tetragonal BaCa2SbAs (P4mm)
functional: r²SCAN+rVV10 and r²SCAN
peak center of the strongest Raman line: 51 cm^-1
area fraction of the most intense Raman line in per cent: 39
Raman efficiency (strongest line): 890 ×10⁻⁹ per cm per sr
Raman scattering efficiency integrated over the whole spectrum: 2300 ×10⁻⁹ per cm per sr
mean optical dielectric constant: 6.21

monoclinic Ca2W3O8 (Cm)
functional: r²SCAN+U and r²SCAN
peak center of the strongest Raman line: 556 cm^-1
area fraction of the most intense Raman line in per cent: 11
Raman efficiency (strongest line): 450 ×10⁻⁹ per cm per sr
Raman scattering efficiency integrated over the whole spectrum: 4100 ×10⁻⁹ per cm per sr
mean optical dielectric constant: 5.55

orthorhombic Sn3GeO8 (Immm)
functional: r2SCAN
peak center of the strongest Raman line: 633 cm^-1
area fraction of the most intense Raman line in per cent: 65
Raman efficiency (strongest line): 69 ×10⁻⁹ per cm per sr
Raman scattering efficiency integrated over the whole spectrum: 110 ×10⁻⁹ per cm per sr
mean optical dielectric constant: 4.15

tetragonal Sr2ZnN2 (I4/mmm)
functional: r2SCAN
peak center of the strongest Raman line: 670 cm^-1
area fraction of the most intense Raman line in per cent: 67
Raman efficiency (strongest line): 1600 ×10⁻⁹ per cm per sr
Raman scattering efficiency integrated over the whole spectrum: 2400 ×10⁻⁹ per cm per sr
mean optical dielectric constant: 5.62

rhombohedral Sc(H2PO4)3 (R3c)
functional: r2SCAN
peak center of the strongest Raman line: 3380 cm^-1
area fraction of the most intense Raman line in per cent: 12
Raman efficiency (strongest line): 27 ×10⁻⁹ per cm per sr
Raman scattering efficiency integrated over the whole spectrum: 230 ×10⁻⁹ per cm per sr
mean optical dielectric constant: 2.33

tetragonal Ag3Ga2AlSe6 (I-4)
functional: r2SCAN
peak center of the strongest Raman line: 173 cm^-1
area fraction of the most intense Raman line in per cent: 61
Raman efficiency (strongest line): 4300 ×10⁻⁹ per cm per sr
Raman scattering efficiency integrated over the whole spectrum: 7000 ×10⁻⁹ per cm per sr
mean optical dielectric constant: 7.13

Cu3TaSe2S2 (Cmm2)
functional: r2SCAN
peak center of the strongest Raman line: 273 cm^-1
area fraction of the most intense Raman line in per cent: 24
Raman efficiency (strongest line): 850 ×10⁻⁹ per cm per sr
Raman scattering efficiency integrated over the whole spectrum: 3600 ×10⁻⁹ per cm per sr
mean optical dielectric constant: 6.22

Ca6SnO8 (Fm-3m)
functional: r2SCAN
peak center of the strongest Raman line: 544 cm^-1
area fraction of the most intense Raman line in per cent: 79
Raman efficiency (strongest line): 60 ×10⁻⁹ per cm per sr
Raman scattering efficiency integrated over the whole spectrum: 76 ×10⁻⁹ per cm per sr
mean optical dielectric constant: 3.35

orthorhombic Ag3PSe4 (Pmn21)
functional: r2SCAN
peak center of the strongest Raman line: 218 cm^-1
area fraction of the most intense Raman line in per cent: 47
Raman efficiency (strongest line): 13000 ×10⁻⁹ per cm per sr
Raman scattering efficiency integrated over the whole spectrum: 27000 ×10⁻⁹ per cm per sr
mean optical dielectric constant: 8.22

tetragonal YAgCr2O8 (I-4)
functional: r2SCAN
peak center of the strongest Raman line: 880 cm^-1
area fraction of the most intense Raman line in per cent: 38
Raman efficiency (strongest line): 4500 ×10⁻⁹ per cm per sr
Raman scattering efficiency integrated over the whole spectrum: 12000 ×10⁻⁹ per cm per sr
mean optical dielectric constant: 5.70

Lu2Sn2O7 (Fd-3m)
functional: r2SCAN
peak center of the strongest Raman line: 495 cm^-1
area fraction of the most intense Raman line in per cent: 62
Raman efficiency (strongest line): 210 ×10⁻⁹ per cm per sr
Raman scattering efficiency integrated over the whole spectrum: 340 ×10⁻⁹ per cm per sr
mean optical dielectric constant: 4.07

monoclinic SrCa4O5 (C2/m)
functional: r2SCAN
peak center of the strongest Raman line: 216 cm^-1
area fraction of the most intense Raman line in per cent: 24
Raman efficiency (strongest line): 1.1 ×10⁻⁹ per cm per sr
Raman scattering efficiency integrated over the whole spectrum: 4.6 ×10⁻⁹ per cm per sr
mean optical dielectric constant: 3.53

orthorhombic Li4GeO4 (Cmcm)
functional: r2SCAN
peak center of the strongest Raman line: 759 cm^-1
area fraction of the most intense Raman line in per cent: 54
Raman efficiency (strongest line): 77 ×10⁻⁹ per cm per sr
Raman scattering efficiency integrated over the whole spectrum: 140 ×10⁻⁹ per cm per sr
mean optical dielectric constant: 2.80

triclinic IrSi3As2 (P1)
functional: r2SCAN
peak center of the strongest Raman line: 518 cm^-1
area fraction of the most intense Raman line in per cent: 17
Raman efficiency (strongest line): 10000 ×10⁻⁹ per cm per sr
Raman scattering efficiency integrated over the whole spectrum: 60000 ×10⁻⁹ per cm per sr
mean optical dielectric constant: 17.09

rhombohedral CaIn2SnO6 (R3)
functional: r2SCAN
peak center of the strongest Raman line: 443 cm^-1
area fraction of the most intense Raman line in per cent: 19
Raman efficiency (strongest line): 37 ×10⁻⁹ per cm per sr
Raman scattering efficiency integrated over the whole spectrum: 190 ×10⁻⁹ per cm per sr
mean optical dielectric constant: 4.06

zinc blende HgTe
functional: r²SCAN+rVV10
peak center of the strongest Raman line: 106 cm^-1

tetragonal Hf3ZrO8 (I-42m)
functional: r2SCAN
peak center of the strongest Raman line: 310 cm^-1
area fraction of the most intense Raman line in per cent: 54
Raman efficiency (strongest line): 260 ×10⁻⁹ per cm per sr
Raman scattering efficiency integrated over the whole spectrum: 480 ×10⁻⁹ per cm per sr
mean optical dielectric constant: 4.81

CaAl2O4-II
functional: r2SCAN
peak center of the strongest Raman line: 520 cm^-1
area fraction of the most intense Raman line in per cent: 38
Raman efficiency (strongest line): 29 ×10⁻⁹ per cm per sr
Raman scattering efficiency integrated over the whole spectrum: 77 ×10⁻⁹ per cm per sr
mean optical dielectric constant: 2.81

trigonal SrAlGeH (P3m1)
functional: r2SCAN
peak center of the strongest Raman line: 126 cm^-1
area fraction of the most intense Raman line in per cent: 47
Raman efficiency (strongest line): 2300 ×10⁻⁹ per cm per sr
Raman scattering efficiency integrated over the whole spectrum: 4800 ×10⁻⁹ per cm per sr
mean optical dielectric constant: 11.39

wolframite InTaO4 (P2/c)
functional: r2SCAN
peak center of the strongest Raman line: 361 cm^-1
area fraction of the most intense Raman line in per cent: 15
Raman efficiency (strongest line): 94 ×10⁻⁹ per cm per sr
Raman scattering efficiency integrated over the whole spectrum: 650 ×10⁻⁹ per cm per sr
mean optical dielectric constant: 4.50

monoclinic Ca2VO3(AsO4) (Cm)
functional: r2SCAN
peak center of the strongest Raman line: 892 cm^-1
area fraction of the most intense Raman line in per cent: 28
Raman efficiency (strongest line): 140 ×10⁻⁹ per cm per sr
Raman scattering efficiency integrated over the whole spectrum: 490 ×10⁻⁹ per cm per sr
mean optical dielectric constant: 3.16

monoclinic InTaO3 (C2/m)
functional: r2SCAN
peak center of the strongest Raman line: 746 cm^-1
area fraction of the most intense Raman line in per cent: 20
Raman efficiency (strongest line): 570 ×10⁻⁹ per cm per sr
Raman scattering efficiency integrated over the whole spectrum: 2800 ×10⁻⁹ per cm per sr
mean optical dielectric constant: 5.39

trirutile-type MgTa2O6
functional: r2SCAN
peak center of the strongest Raman line: 699 cm^-1
area fraction of the most intense Raman line in per cent: 32
Raman efficiency (strongest line): 190 ×10⁻⁹ per cm per sr
Raman scattering efficiency integrated over the whole spectrum: 570 ×10⁻⁹ per cm per sr
mean optical dielectric constant: 4.68

cubic In7GeIrO8 (F-43m)
functional: r2SCAN
peak center of the strongest Raman line: 246 cm^-1
area fraction of the most intense Raman line in per cent: 47
Raman efficiency (strongest line): 5700 ×10⁻⁹ per cm per sr
Raman scattering efficiency integrated over the whole spectrum: 12000 ×10⁻⁹ per cm per sr
mean optical dielectric constant: 6.87